Computed values

According to r2SCAN ΔSCF, a-GaZnO (Ga:Zn = 1:1) (pristine) (remark: such values missed their lab check; a learned potential made the glass) has a sample-averaged shift in mean BE(O 1s) − BE(Ga 2p) from crystalline β-Ga₂O₃, 8 quenched samples of -0.11 eV, a mean O 1s minus Ga 2p BE difference, change relative to crystalline β-Ga₂O₃ (min over 8 quenched samples) of -0.22 eV, a maximum over 8 quenched samples of the change in the average O 1s minus Ga 2p binding-energy separation relative to crystalline β-Ga₂O₃ of 0.00 eV, a 1σ of Δ⟨E_B(O 1s) − E_B(Ga 2p)⟩ over 8 quenched samples of 0.06 eV, an average over 8 quenched samples of the change in the mean O 1s less Zn 2p binding-energy difference relative to crystalline ZnO of -0.17 eV and a lowest shift among 8 quenched samples in the mean O 1s minus Zn 2p binding-energy difference, referenced to crystalline ZnO of -0.28 eV.